Simulation summary

Calculations on the second intermediate in the aqueous cleavage of the Si-O bond of Si(OSiH3)3-OH (a cluster model of SiO2) by HO2⁻ (keeping its O-O bond) (3 further explicit waters, etchant at 1 mol/L, associative path; at this point: adduct) with B3LYP-D4/C-PCM yield a Si-O bond distance (bond to the leaving group) of 1.921 Å.
Calculations on the second transition state in Si-O bond breaking of SiF3-OSiH3 (a SiO2 cluster) by H3O⁺-driven acid hydrolysis in water (2 further explicit waters, etchant at 1 mol/L, associative path; at this point: 2 H transfers) with B3LYP-D4/C-PCM yield a Si-O bond distance (bond to the leaving group) of 1.768 Å and an imaginary frequency magnitude of 148 cm-1.
With B3LYP-D4/C-PCM, we obtain for the intermediate in the aqueous cleavage of the Si-O bond of Si(OH)3-OSi(CH3)3 (a cluster model of a silylated oxide or low-k film) by F⁻ (3 further explicit waters, etchant at 1 mol/L, associative path; at this point: adduct) a Si-O bond distance (bond to the leaving group) of 1.744 Å, a length of the new Si-F bond of 1.734 Å and a bond angle between the newly attached and departing groups of 177 °.
Calculations on the second transition state in the aqueous cleavage of the Si-O bond of Si(CH2CH2CF3)(CH3)2-OSiH3 (a cluster model of a silylated oxide or low-k film) by water (3 further explicit waters, in pure water, associative path; at this point: Si-O breaks and H transfer) with B3LYP-D4/C-PCM yield a Si-O bond distance (bond to the leaving group) of 2.134 Å and an imaginary frequency magnitude of 145 cm-1.